Formula & Space group & Theory & Result \\
\hline
RbPaF6 & Cmme & r2SCAN+rVV10 & monolayer ionization potential 9.92 eV; monolayer EA 5.22 eV; layer thickness between outermost atomic planes 2.51 angstrom; bulk layer spacing d 5.40 angstrom; shortest interlayer contact distance d_min 2.93 angstrom \\
PbVI4 & C2/m & r2SCAN+U+rVV10 & monolayer ionization potential 5.82 eV; monolayer EA 3.18 eV; net magnetisation M of the isolated layer 3 μB per formula unit; layer thickness between outermost atomic planes 3.60 angstrom; bulk layer spacing d 6.90 angstrom; shortest interlayer contact distance d_min 4.08 angstrom \\
AuGeF6 & P-1 & r2SCAN+rVV10 & monolayer ionization potential 8.55 eV; monolayer EA 6.99 eV; layer thickness between outermost atomic planes 2.52 angstrom; bulk layer spacing d 4.01 angstrom; shortest interlayer contact distance d_min 2.69 angstrom \\
ordered GeI0.5Br1.5 & C2/m & r2SCAN+rVV10 & monolayer ionization potential 6.39 eV; monolayer EA 3.90 eV; layer thickness between outermost atomic planes 3.99 angstrom; bulk layer spacing d 6.53 angstrom; shortest interlayer contact distance d_min 3.97 angstrom \\
Hf2TiSe6 & C2/m & r2SCAN+rVV10 & monolayer ionization potential 5.69 eV; monolayer EA 5.35 eV; layer thickness between outermost atomic planes 3.16 angstrom; monolayer strain on release from the crystal 0.0 %; bulk layer spacing d 6.33 angstrom; shortest interlayer contact distance d_min 3.83 angstrom \\
BiUSe4 & C2/m & r2SCAN+rVV10 & monolayer ionization potential 6.40 eV; monolayer EA 5.32 eV; layer thickness between outermost atomic planes 3.14 angstrom; monolayer strain on release from the crystal -0.2 %; bulk layer spacing d 6.13 angstrom; shortest interlayer contact distance d_min 3.84 angstrom \\
Cu2WS4 & P-42m & r2SCAN+rVV10 & monolayer ionization potential 5.87 eV; monolayer EA 4.10 eV; layer thickness between outermost atomic planes 2.58 angstrom; monolayer strain on release from the crystal 0.0 %; bulk layer spacing d 5.19 angstrom; shortest interlayer contact distance d_min 3.67 angstrom \\
Na2Ru(OH)6 & P-3 & r2SCAN+rVV10 & monolayer ionization potential 4.25 eV; monolayer EA 3.18 eV; layer thickness between outermost atomic planes 3.97 angstrom; bulk layer spacing d 4.52 angstrom; shortest interlayer contact distance d_min 1.83 angstrom \\
PuI4 & P-1 & r2SCAN+rVV10 & monolayer ionization potential 6.52 eV; monolayer EA 6.11 eV; layer thickness between outermost atomic planes 5.21 angstrom; bulk layer spacing d 7.31 angstrom; shortest interlayer contact distance d_min 3.98 angstrom \\
CuAu2InO6 & C2/c & r2SCAN+rVV10 & monolayer ionization potential 6.81 eV; monolayer EA 5.91 eV; layer thickness between outermost atomic planes 1.87 angstrom; bulk layer spacing d 3.40 angstrom; shortest interlayer contact distance d_min 2.63 angstrom \\
SrSn2P2 & P-3m1 & r2SCAN+rVV10 & monolayer ionization potential 4.90 eV; monolayer EA 3.47 eV; layer thickness between outermost atomic planes 6.73 angstrom; monolayer strain on release from the crystal -0.7 %; bulk layer spacing d 9.74 angstrom; shortest interlayer contact distance d_min 3.83 angstrom \\
BiIn2AlSe6 & C2/c & r2SCAN+rVV10 & monolayer ionization potential 6.05 eV; monolayer EA 4.13 eV; layer thickness between outermost atomic planes 3.32 angstrom; bulk layer spacing d 6.01 angstrom; shortest interlayer contact distance d_min 3.19 angstrom \\